Calculated properties

Crystal & Case & Functional & Remark & σ_peak (O K-edge absorption, 1st of 2 peaks) [Mb] & Cross section at the 2nd of 2 maxima in the O K-edge NEXAFS [Mb] \\
\hline
InGaZnO4 in a low-density amorphous state at 5.53 g/cm³ & mean spectrum of 8 random O atoms, melt-quench model no. 2, without defects, 1 eV smearing, energy calibration from the experimental ZnO peak position & LAK with a full core hole on r²SCAN geometries & not checked against measurements; a learned potential made the glass & 0.90 & 0.39 \\